Calculated properties

Compound, Symmetry, Case, Theory, Result
211 MAX phase AlCV2(0001) slab, -, sites: 1, "RPA, on RPBE's structures", E_ads(H) from the RPA -1.09 eV; E_ads(N) from the RPA -2.19 eV; E_ads(H) − E_ads(N) (RPA) 1.11 eV
Se4Ta3(10-10) slab, #176, -, the study of adsorption in HSE06+D4 (starting from r²SCAN+rVV10's structures), HSE06-D4 adsorption energy of OH -2.62 eV; adsorption energy ΔE_O calculated with HSE06+D4 -2.67 eV; difference in adsorption energies (O minus OH) at the HSE06-D4 level -0.05 eV
monoclinic MgO4W, -, -, TASK, computed difference between the minimum direct gap and the fundamental gap with the TASK functional 0.07 eV
Sc5ZrN6, C2/m, "neutral N vacancy, N-rich", r²SCAN, energy of formation 4.42 eV